Calculated properties

WC gives AuAl (P-6m2) a DOS near EF (about ±0.2 eV) of 0.297 states/eV per atom and an average band velocity magnitude at EF of 11.23 10⁵ m/s.
HSE06 gives HfNbCSn (P-6m2, no. 187) a DOS near EF (about ±0.2 eV) of 0.475 states/eV per atom.
r2SCAN predicts that ZnSnSb2 (R3m) has a calculated energy gap of 0.00 eV. Experimentally, ZnSnSb2 (phase not stated) has a band gap of 0.4 eV (298 K).
PBEsol predicts that SrNiPtZn2 (Cmcm) (remark: doubtful) has a DOS near EF (about ±0.2 eV) of 0.355 states/eV per atom.
SevenNet-l3i5 (machine-learned potential) gives AlSr3O (Pm-3m, no. 221) (remark: without LO-TO splitting) an ω_max(Γ) of 240 cm^-1.
BEEF-vdW predicts that Nb2IrPt5 (I4/mmm) (-1% uniaxial strain along [100]) has a DOS near EF (about ±0.2 eV) of 1.015 states/eV per atom, a strain energy of 1.541 meV/atom and a uniaxial stress σ (positive in tension) of -3.128 GPa.
PBEsol+SOC gives Hf2Cu3Ga (R-3m) (remark: doubtful: a missing or small moment may come from starting with too little spin, or none) a total magnetic moment per atom of 0.00 Bohr magnetons per atom.
r2SCAN gives GaLi3I4 (I4/mmm, no. 139) a harmonic mean of the directional hole effective masses of 0.255 m0 and a highest phonon frequency at q = 0 for the cell used in the calculation of 236.7 cm^-1.
PBEsol predicts that Cd2GeSiSb4 (I-4, no. 82) has a C44 of 30.38 GPa, a Poisson's ratio (Voigt–Reuss–Hill average) of 0.299, an isotropic aggregate VP of 3.780 km/s, an aggregate shear-wave velocity VS of 2.025 km/s and a Debye characteristic temperature from elastic data of 215.8 K.
PET-OMat-S (machine-learned potential) gives AgNi3N (Pm-3m, no. 221) ((001)-plane biaxial strain: -1.5%) a strain energy of 4.847 meV/atom and an average in-plane stress (tensile positive) of -4.842 GPa.
HSE06 gives GeS2 (I-42d, no. 122) (uniaxial strain ∥ [110]: +2.4%) a calculated energy gap of 3.86 eV. In experiments on unstrained GeS2 (amorphous), the optical gap is 3.07 eV (298 K, Tauc gap).
M06-2X gives MgC2 (P42/mnm, no. 136) a calculated energy gap of 6.57 eV.
MS1 gives Mn4TiSc (F-43m, no. 216) (remark: doubtful) a volume of 13.5 Å3/atom.
PBEsol predicts that ZrTiC (R-3m, no. 166) has a volume of 14.8 Å3/atom.
r2SCAN+rVV10 gives Cu4Nb (I4/m, no. 87) a volume of 12.7 Å3/atom.
rVV10 gives NbMoSe3Te (P3m1) a volume of 23.3 Å3/atom.